Computed values

We ran transition-state theory on HSE06-D3(BJ)//r2SCAN+rVV10 on the reaction [C4H9S]* + ZnEt2 → Et* + [C4H9S]ZnEt (ZnEt2 = diethylzinc) at a full inhibitor layer of butanethiol (bound by BuSH + OH* → C4H9S* + H2O; 3.3 per nm²), less one molecule per cell, on amorphous HfO2 surface bearing 6.7 OH groups per nm² (1.19 nm² cell, gas at 10 Pa) (remark: not checked against measurements; one patch of a glass that a learned potential made; with estimated vibrations) and found that its log10 of the rate constant of the reaction from the adsorbed state in s⁻¹ (250 °C) is 3.5.

We ran transition-state theory on optB88-vdW//r2SCAN+rVV10 on H2 adsorbed on methylated amorphous SiO2 (a model of SiOCH), with 2.8 Si-CH3 and 1.4 OH per nm², carrying the product of O-H* + Ru(EtCp)(NC4H4) → O-Ru(EtCp)* + pyrrole (1.45 nm² cell, gas at 10 Pa) (remark: not checked against measurements; one patch of a glass that a learned potential made; the reference surface relaxed to a lower form; the slab may have a lower form) and found that its log10 of the equilibrium fractional coverage by the intact molecule, ignoring reactions (250 °C) is -6.4.